With DFT-LDA, we obtain for a neutral tellurium-on-indium antisite in Ni2InTe (Pbcm) (32-atom simulation cell) a density of electronic states g(E) within roughly 0.4 eV on either side of the Fermi level of 0.586 states/eV per atom.
With GGA-PBEsol, we obtain for a neutral phosphorus vacancy defect in AuGeP2 (I-42d) (32-atom simulation cell) a density of electronic states g(E) within roughly 0.4 eV on either side of the Fermi level of 0.423 states/eV per atom.
Calculations on iron on the chromium site in CrN (I4/m) (substitution level 1/12) with r²SCAN yield a density of electronic states g(E) within roughly 0.4 eV on either side of the Fermi level of 0.670 states/eV per atom.
With DFT-LDA, we obtain for MoAl5 (P6322) a density of electronic states g(E) within roughly 0.4 eV on either side of the Fermi level of 0.202 states/eV per atom.
Calculations on PdNi2Ge4 (R-3m) with HSE12s yield a density of electronic states g(E) within roughly 0.4 eV on either side of the Fermi level of 0.270 states/eV per atom.
Calculations on aluminum on the gallium site (next to 4 Co and 4 Fe) in FeCo3Ga4 (P4/mmm) (dopant: Al, 6.25%) with GGA-PBEsol yield a density of electronic states g(E) within roughly 0.4 eV on either side of the Fermi level of 0.687 states/eV per atom, a spin polarization near EF of -8.08 %, a total spin moment per cell of 0.551 μB and a maximum local spin moment of 0.203 μB.
With GGA-PBEsol, we obtain for Pd3Bi2MnO8 (P-1) a density of electronic states g(E) within roughly 0.4 eV on either side of the Fermi level of 0.219 states/eV per atom, a spin polarization near EF of -36.71 % and a maximum local spin moment of 2.372 μB.
Calculations on MnFeCo2Ni6 (P21/m) with GGA-PBEsol yield a density of electronic states g(E) within roughly 0.4 eV on either side of the Fermi level of 1.082 states/eV per atom, a spin polarization near EF of -39.05 %, a maximum local spin moment of 3.009 μB and an E_mix (ref. MnFe3Ni6 and MnCo3Ni6, both P21/m) of -3.299 meV/atom.
Calculations on aluminum on the iron site in FeRh2Se4 (P-1) (substitution level 1/4) with GGA-PBEsol (remark: doubtful: the moment doesn't fit the electron count, so bands are partly filled on this k-mesh) yield a density of electronic states g(E) within roughly 0.4 eV on either side of the Fermi level of 0.570 states/eV per atom, a spin polarization near EF of -2.82 %, a total spin moment per cell of 1.989 μB and a maximum local spin moment of 2.320 μB.
With rev-vdW-DF2, we obtain for chlorine on the carbon site (next to 4 Hf, 1 Nb and 1 Ta) in Hf2TaNbC4 (I4/mmm) (substitution level 1/16) a density of electronic states g(E) within roughly 0.4 eV on either side of the Fermi level of 0.283 states/eV per atom.
With r2SCAN+D3(BJ)-ATM, we obtain for tantalum on the calcium site in Ba2CaRuO6 (Fm-3m) (substitution level 1/4) (remark: not the ground state) a density of electronic states g(E) within roughly 0.4 eV on either side of the Fermi level of 0.180 states/eV per atom, a spin polarization near EF of 96.36 %, a total spin moment per cell of 11 μB and a maximum local spin moment of 1.550 μB.
With DFT-LDA, we obtain for Sn2Ge5Si (Pm) a density of electronic states g(E) within roughly 0.4 eV on either side of the Fermi level of 0.090 states/eV per atom.
With GGA-PBEsol, we obtain for Ti5Al3 (Fmmm) a density of electronic states g(E) within roughly 0.4 eV on either side of the Fermi level of 1.106 states/eV per atom.
Calculations on CaTiIr2Ge (I-4m2) with HISS yield a density of electronic states g(E) within roughly 0.4 eV on either side of the Fermi level of 0.439 states/eV per atom.
Calculations on Ba2ScPbO6 (Fm-3m) with r²SCAN (remark: doubtful: the average over energy may be far from the value at the Fermi level itself, and can even change the other way) yield a density of electronic states g(E) within roughly 0.4 eV on either side of the Fermi level of 0.744 states/eV per atom.
Calculations on tantalum on the niobium site (next to 3 Hf, 3 Mo and 6 Nb) in Hf3Nb2Mo3C4 (P3m1) (dopant: Ta, 16.7%) with vdW-DF2 yield a density of electronic states g(E) within roughly 0.4 eV on either side of the Fermi level of 0.724 states/eV per atom.
With r²SCAN, we obtain for V substituting for Nb (site 1 of 4) in Nb6WIr (Amm2) (1 in 24) a density of electronic states g(E) within roughly 0.4 eV on either side of the Fermi level of 0.705 states/eV per atom.
Calculations on magnesium on the tin site (site 1 of 3) in Sn3Si11C2 (P3m1) (substitution level 1/9) with HSE yield a density of electronic states g(E) within roughly 0.4 eV on either side of the Fermi level of 0.070 states/eV per atom.
With HSE, we obtain for a neutral lanthanum-on-zirconium antisite in LaZrAs (P4/nmm) (24-atom simulation cell) a density of electronic states g(E) within roughly 0.4 eV on either side of the Fermi level of 0.649 states/eV per atom.
Calculations on a neutral Sc-on-Zr antisite in ScZrSi (P4/nmm) (24-atom cell) with vdW-DF-cx yield a density of electronic states g(E) within roughly 0.4 eV on either side of the Fermi level of 0.806 states/eV per atom.
With optB86b-vdW, we obtain for Sr2ZnGa3Al4 (P-4m2) a density of electronic states g(E) within roughly 0.4 eV on either side of the Fermi level of 0.258 states/eV per atom.
With r2SCAN+D3(BJ), we obtain for bismuth on the tantalum site (next to 4 S and 2 Se) in Ta3MoS6Se2 (Imm2) (substitution level 1/6) (remark: doubtful: the cells may differ in a second way, such as a distortion that only some of them made, so their differences needn't come from the stated change) a density of electronic states g(E) within roughly 0.4 eV on either side of the Fermi level of 0.451 states/eV per atom.
Calculations on Sc4AgAl3 (Pmmm) with rev-vdW-DF2 yield a density of electronic states g(E) within roughly 0.4 eV on either side of the Fermi level of 0.712 states/eV per atom.
With r2SCAN+D3(BJ), we obtain for a neutral indium vacancy defect in Hf6In2N (Fm-3m) (36-atom simulation cell) a density of electronic states g(E) within roughly 0.4 eV on either side of the Fermi level of 0.818 states/eV per atom.